reaction Rh(MeCp)(chd)* + O* → Rh(cyclo[C(CH2)CHCHCHCH])(chd)* + OH* on Rh(111) precovered with 7.6 O per nm², 1.57 nm² cell, chd: 1,3-cyclohexadiene | harmonic transition-state theory on optB88-vdW//rev-vdW-DF2 (remark: the same calculation in rev-vdW-DF2 missed its lab check on clean surfaces' barriers; includes a transfer of charge that depends on the cell, and is probably overstated; the layer has a lower arrangement that the search missed; the layer rearranges into a higher form than its reference, and a lower one may exist; the search may have missed a lower arrangement of the layer; may be too fast, as any rise to the separated fragments isn't counted) | log10 of the forward rate constant in s⁻¹ (200 °C, per site at unit coverages) 1.2 | log10 of the forward rate constant in s⁻¹ (300 °C, per site at unit coverages) 3.1 | log10 of the forward rate constant in s⁻¹ (400 °C, per site at unit coverages) 4.5
elementary step HCOOH* ⟶ HCOO* + H* on an Ir(111) surface precovered with hexafluoroacetylacetonate at 1.9 nm⁻², 1.61 nm² cell, hfac: hexafluoroacetylacetonate | harmonic transition-state theory on optB88-vdW//rev-vdW-DF2 (remark: the same calculation in rev-vdW-DF2 missed its lab check on clean surfaces' barriers) | log10 of the forward rate constant in s⁻¹ (200 °C) 9.2 | log10 of the forward rate constant in s⁻¹ (300 °C) 9.8 | log10 of the forward rate constant in s⁻¹ (400 °C) 10.3 | log10 of the backward rate constant in s⁻¹ (300 °C, per site at unit coverages) 5.1
dissociation of adsorbed HCHO into adsorbed HCO and H on F-precovered Mo(110) (10.7 F atoms per nm²), 1.12 nm² cell | harmonic transition-state theory on RPBE//rev-vdW-DF2 (remark: the layer rearranges into a higher form than its reference, and a lower one may exist; the layer has a lower arrangement that the search missed) | log10 of the forward rate constant in s⁻¹ (200 °C) 9.1 | log10 of the forward rate constant in s⁻¹ (300 °C) 9.9 | log10 of the forward rate constant in s⁻¹ (400 °C) 10.4 | log10 of the backward rate constant in s⁻¹ (300 °C, per site at unit coverages) 5.1
conversion of adsorbed HCOOH to adsorbed CHOH plus adsorbed oxygen on Ru(0001) covered beforehand by 0.6 p-cymene per nm², 1.59 nm² cell, cymene: p-cymene | harmonic transition-state theory on r2SCAN+rVV10//rev-vdW-DF2 (remark: the same calculation in rev-vdW-DF2 missed its lab check on clean surfaces' barriers) | log10 of the forward rate constant in s⁻¹ (200 °C) 7.3 | log10 of the forward rate constant in s⁻¹ (300 °C) 8.2 | log10 of the forward rate constant in s⁻¹ (400 °C) 8.8
surface reaction CH2CHCH_ads → CHCHCH_ads + H_ads on NiSi(010) terminated by both Ni and Si atoms (axis convention b < a < c) | harmonic transition-state theory on RPBE//rev-vdW-DF2 | log10 of the forward rate constant in s⁻¹ (200 °C) 4.6 | log10 of the forward rate constant in s⁻¹ (300 °C) 6.2 | log10 of the forward rate constant in s⁻¹ (400 °C) 7.4 | log10 of the backward rate constant in s⁻¹ (300 °C, per site at unit coverages) 6.5
the reaction Ru(OH)* → RuO* + H* on Al/Ru-terminated RuAl(110) | harmonic transition-state theory on optB88-vdW//rev-vdW-DF2 (remark: the same calculation in rev-vdW-DF2 missed its lab check on barriers) | log10 of the forward rate constant in s⁻¹ (200 °C) 1.8 | log10 of the forward rate constant in s⁻¹ (300 °C) 3.6 | log10 of the forward rate constant in s⁻¹ (400 °C) 4.8 | log10 of the backward rate constant in s⁻¹ (300 °C, per site at unit coverages) 3.5
reaction AlH3(N(CH3)3)* → AlH3* + N(CH3)3* on Al/Ni-terminated NiAl(110) precovered with 1.2 iPr-dad per nm², 1.64 nm² cell, iPr-dad: 1,4-diisopropyl-1,4-diazabutadiene | harmonic transition-state theory on r2SCAN+rVV10//rev-vdW-DF2 (remark: the same calculation in rev-vdW-DF2 missed its lab check on clean surfaces' barriers; the barrier may be too high, as the path starts above the reactants' lowest state; may be too fast, as any rise to the separated fragments isn't counted) | log10 of the forward rate constant in s⁻¹ (200 °C) 4.4 | log10 of the forward rate constant in s⁻¹ (300 °C) 6.1 | log10 of the forward rate constant in s⁻¹ (400 °C) 7.4 | log10 of the reaction probability per collision from the gas (300 °C, if the layer doesn't block it) 0.0